DFT results

According to r2SCAN molecular dynamics, the recoil ejection of As from the surface of adsorbate-free GaAs(110) (kick 25° from the outward normal at a random open azimuth to the As atom, which has 3 As-Ga bonds to the surface and is outermost, 1.35 nm² cell at 0 K, one trajectory after a recoil of 9.215 eV) has a net upward shift of the arsenic atom 12.41 fs into the trajectory of 0.54 Å, a net upward shift of the arsenic atom 24.53 fs into the trajectory of 1.02 Å, a net upward shift of the arsenic atom 38.1 fs into the trajectory of 1.50 Å, a net upward shift of the arsenic atom 56 fs into the trajectory of 2.04 Å, a net upward shift of the arsenic atom 75.51 fs into the trajectory of 2.55 Å and a net upward shift of the arsenic atom 96.64 fs into the trajectory of 3.02 Å.